{"compound": "KNa₂P", "space_group": "Fm3̄m", "method": "PET-OMat-S+D3(BJ) (machine-learned potential)", "frequency of the lowest Γ-point optical mode (negative values denote imaginary frequencies) [cm⁻¹]": 138.2}
{"compound": "CaPtSi₂", "space_group": "P6₃/mmc", "method": "AM05", "atomic volume [A^3/atom]": 17.8}